elemental ruthenium (#194), interstitial B paired with Ti substituting for Ru, supercell size: 96 sites | PBEsol on rescaled r2SCAN geometries (remark: not checked against measurements; only an order of magnitude, with no vibrational entropy) | log10 of the equilibrium association constant K = [XY]/([X][Y]) in dilute solution at 100 °C (pair and free-solute concentrations per host atom) 3.3 | log10 of the equilibrium association constant K = [XY]/([X][Y]) in dilute solution at 400 °C (pair and free-solute concentrations per host atom) 2.4
molybdenum (#229), interstitial C paired with Si substituting for Mo, supercell size: 108 sites | RPBE on rescaled r2SCAN geometries (remark: not checked against measurements; the interaction reaches far, so further shells and periodic images may matter; only an order of magnitude, with no vibrational entropy) | log10 of the equilibrium association constant K = [XY]/([X][Y]) in dilute solution at 100 °C (pair and free-solute concentrations per host atom) 8.1 | log10 of the equilibrium association constant K = [XY]/([X][Y]) in dilute solution at 400 °C (pair and free-solute concentrations per host atom) 4.6